Calculated properties

[LDA (VWN)] Ga2 Mg1 (space group Fd-3m): DOS near EF (about ±0.2 eV) = 0.389 states/eV per atom
[HISS+SOC] Hg2 Mg1 S1 Te2 (space group Cm): theoretical energy gap = 1.01 eV
[mBEEF] Cu1 Ga1 La2 (space group Pmm2): V/N = 23.9 Å³/atom
[PBEsol] Al2 As2 Ga3 P3 (space group R3m): V/N = 21.2 Å³/atom
[HSE06] Ag2 Sc1 Zn1 (space group Fm-3m): elastic stiffness constant C44 = 43.82 GPa, Poisson's ratio (Voigt–Reuss–Hill average) = 0.376
[SOGGA] Bi1 Br3 Cl3 Hg1 Na1 (space group P1): hole conductivity effective mass (directional harmonic mean) = 2.002 mₑ
[rVV10] Ge1 S4 Sb2 (space group R-3m): V/N = 24.0 Å³/atom
[PET-OMAD-S (machine-learned potential)] NbHgI4 (space group C2/m) (remark: doubtful: it includes the strain energy of another functional's geometry): ΔEf = -0.47 eV/atom
[PBEsol] Nb1 Rh2 Zn1 (space group I4/mmm): ρ × λ (directional average) = 12.47 10⁻¹⁶ Ω m², ρλ figure of merit for basal-plane transport = 29.96 10⁻¹⁶ Ω m², (ρλ)_c = 5.753 10⁻¹⁶ Ω m², Poisson's ratio (Voigt–Reuss–Hill average) = 0.341, polycrystalline longitudinal elastic wave velocity vl = 5.689 km/s, speed of sound (shear waves, polycrystal) = 2.796 km/s
[r2SCAN] CsK2Br3 (space group Immm), at 6 GPa: V/N = 31.9 Å³/atom
[HSE06] Au5 Mo1 (space group Cmmm) (remark: not the ground state): DOS near EF (about ±0.2 eV) = 0.311 states/eV per atom, near-EF spin polarization = -7.58 %, largest atomic spin magnetic moment = 3.020 μB
[MEAM (force field)] L12-ordered CoPt3, -3% biaxial strain parallel to (001): min. optical phonon freq. at Γ (imag. as negative) = 118.1 cm^-1
[HSE06] Cu2 Hf3 Zn1 (space group P4/mmm): ΔEf = -0.09 eV/atom
[PET-OMat-S (machine-learned potential)] Ag1 As1 O4 Sr1 (space group Cmcm): bulk elastic modulus = 74 GPa
[LDA] CuAgCoBr4 (space group I-4), +3% uniaxial strain along [110], other dimensions held: largest atomic spin magnetic moment = 2.386 μB
[HSE06] Al1 Ga1 N2 (space group Pmn21): theoretical lowest direct bandgap = 4.278 eV